First-principles data

r2SCAN on r2SCAN+rVV10 geometries gives a surface Mg atom (bonded to 5 O, and to O of the adsorbate; 0.1 Å above the adsorbate-free surface's top heavy atom) beside intact adsorbed EtOH on bare MgO(100) (coverage 0.71 per nm²) a net Bader charge of the magnesium atom in the ground state of 1.68 e and a q_Bader(Mg) with the core hole (hole charge included) of 2.29 e.